Calculated properties

crystal, space group, system, method, remark, result, experiment
monoclinic HfMoS8Sn2, C2/m, biaxially strained by +1.6% in the (001) plane, DFT-r2SCAN, -, electronic DOS in a window of about ±0.4 eV centered on the Fermi energy 0.440 states/eV per atom; elastic strain energy 3.305 meV/atom; ⟨σ_∥⟩ (tension positive) 1.481 GPa, -
rhombohedral La2O6PbTi, R3, -, DFT-r2SCAN, -, calculated band gap E_g 2.74 eV, -
tetragonal Er2InPt2, P4/mbm, -, r²SCAN+SOC, -, net magnetization 1.14 μB per atom, -
Na2Sb2TeSe3, P1, -, B3LYP, -, calculated band gap E_g 1.84 eV, -
orthorhombic Nb2ReS8W, Pmm2, -, r²SCAN+rVV10, -, ρ_calc 6.057 g cm⁻³; average nearest-neighbor distance 2.426 Å; a-axis length 3.279 Å; unit cell dimension b 12.09 Å; lattice parameter c 5.618 Å; ⟨d⟩ from the S site to its 3 NNs 2.434 Å, -
orthorhombic TeTi, Cmcm, -, AM05, -, E_f -0.63 eV/atom, -
VNbO5, P4/nmm, -, HSE06+BSE, -, binding energy E_b of the lowest-energy direct exciton 0.747 eV, -
orthorhombic GaLaPtSi, Cmcm, -, DFT-HSE06, -, calculated band gap E_g 0.00 eV, -
trigonal Al2Fe9Ga, P-3m1, -, DFT-HSE06, -, calculated band gap E_g 0.00 eV, -
rhombohedral CsF6Ir, R-3m, -, DFT-PBEsol, -, E_f -1.94 eV/atom, -
tetragonal CrLi2NaO4, I-42m, -, DFT-PBEsol, -, average volume per atom 11.1 Å3/atom, -
monoclinic As3Ga4Sb, Cm, -1.5% [001] uniaxial strain, DFT-HSE06, -, calculated lowest direct bandgap 0.552 eV; elastic strain energy 1.942 meV/atom; stress along the uniaxial loading direction (positive for tension) -1.706 GPa, "GaAs0.75Sb0.25 (alloy, F-43m): band gap = 1.08 eV (film, 300 K, photoemission)"
Ta4V5, I4/mmm, on the lattice of Ta4Nb5, SG4, -, electronic DOS in a window of about ±0.2 eV centered on the Fermi energy 1.873 states/eV per atom, -
cubic CrRuTi2, Fm-3m, -, SevenNet-l3i5 (machine-learned potential), -, average volume per atom 14.5 Å3/atom, -
trigonal Al7Ir5, P3m1, -, AM05, doubtful: it includes the strain energy of another functional's geometry, E_f -0.39 eV/atom, -
SrYFe2O5, P4/mmm, -, HSE12s, -, net magnetization 1.00 μB per atom, -
rhombohedral H6MgSn, R-3, -, DFT-HSE06, -, calculated band gap E_g 1.85 eV, -
NbMoPt6, P4/mmm, -, DFT-r2SCAN, -, electronic DOS in a window of about ±0.2 eV centered on the Fermi energy 0.671 states/eV per atom; spin polarization near E_F 72.12 %; maximum spin magnetic moment on a single atom 2.052 μB, -
orthorhombic CdHg3S2Se2, Cmm2, -, DFT-r2SCAN, -, arithmetic mean of the Voigt and Reuss shear moduli 13.69 GPa; aggregate Young's modulus Y (VRH) 37.90 GPa; isotropic Poisson ratio (VRH) 0.384; polycrystalline longitudinal sound velocity 3.216 km/s; polycrystalline shear wave velocity 1.397 km/s; Debye temperature (elastic) 155.3 K, -
LiSc2OsO6, P21/c, +1.5% biaxial strain in the (001) plane, DFT-HSE06, -, maximum spin magnetic moment on a single atom 2.201 μB, -
B3 BeSe, -, -, GLLB-SC, -, conduction-band effective mass 0.35 m₀, -
monoclinic Al3Ga3Pd4, Pc, -, DFT-PBEsol, -, electronic DOS in a window of about ±0.4 eV centered on the Fermi energy 0.255 states/eV per atom; energy difference ΔE with respect to the P2/c ordered configuration 5.321 meV/atom, -
Sc6AgTeSe, P-62m, -, DFT-HSE06, -, electronic DOS in a window of about ±0.4 eV centered on the Fermi energy 0.709 states/eV per atom, -
monoclinic C7H8N4Se, P2_1, -, MACE-MPA-0+D3(BJ) (machine-learned potential), -, arithmetic mean of the Voigt and Reuss shear moduli 5.37 GPa; aggregate Young's modulus Y (VRH) 14.43 GPa; isotropic Poisson ratio (VRH) 0.344, -